{"formula": "SnSiC2", "sg": "P6_3mc", "case": "P3m1 chemical order, 50% hetero-pairs", "xc": "DFT (PBE)", "energy relative to the P3m1 ordering with 25% unlike pairs [meV per atom]": -17.32}
{"formula": "Al2CuAg", "sg": "Fm-3m", "xc": "PET-OMat-S (machine-learned potential)", "min. optical phonon freq. at Γ (imag. as negative) [cm-1]": 85.79}
{"formula": "ZrSSe", "case": "atomically thin sheet, +1% equibiaxial in-plane strain", "xc": "optB88-vdW", "remark": "doubtful", "CBM depth below vacuum [eV]": 5.3}
{"formula": "Au (gold)", "xc": "DFT (PBE)", "bulk modulus K [GPa]": 146, "experiment": "bulk modulus 173.2 GPa (298 K, isothermal)"}